When the reaction O-GeH3* + H2O → O-GeH2(OH)* + H2 (co-reactant's ligand exchange; following O-H* + Ge2H6 → O-GeH3* + GeH4; the grafted Ge is bonded to one O of the surface; GeH3 = germyl) on α-cristobalite SiO2(101) with 4.9 single silanols per nm² (1.63 nm² cell) is calculated with transition-state theory on RPBE//r2SCAN+rVV10 (remark: r2SCAN+rVV10 missed its lab check on barriers), the log10 of the first-order rate constant in s⁻¹ for barrier crossing from the adsorbed state at 300 °C is -5.0 and the log10 of the first-order rate constant in s⁻¹ for barrier crossing from the adsorbed state at 400 °C is -2.8.
When the etch step (*Si)SiF3 + *Ge-F → *Si-*Ge + SiF4(g), where the two that stay were already bonded before the step (SiF4 leaving, with a neighbour's F; once the site has reacted with 2 F2) on Si0.5Ge0.5(100)-(2×1):F (one F per dimer atom) (site: Si, initial bonds (Å): F 1.56, F 1.58, F 1.60, Si 2.33, bond broken: 2.33 Å, cell area: 1.22 nm²) is calculated with transition-state theory on HSE06-D3(BJ)//r2SCAN+rVV10 (remark: r2SCAN+rVV10 missed its lab check on barriers; one random arrangement of the alloy), the log10(k/s⁻¹) for barrier crossing at 25 °C is -4.1, the log10(k/s⁻¹) for barrier crossing at 250 °C is 3.1 and the log10(k/s⁻¹) for barrier crossing at 600 °C is 6.9.